Simulation summary

| formula | case | method | remark | ionization energy from the bulk VBM averaged over both surfaces [eV] |
|---|---|---|---|---|
| free-standing Hf0.5Zr0.5O2 slab (parent phase: tetragonal P42/nmc, orientation: (100), cation layers: 7) | indexed on a 3.6 × 3.6 × 5.2 Å cell, Hf and Zr in alternate planes, bare | HSE06 on r2SCAN+rVV10 geometries | this method missed its lab check; it may have no barrier to the lower form; only metastable; the k-mesh can miss a band edge | 7.80 |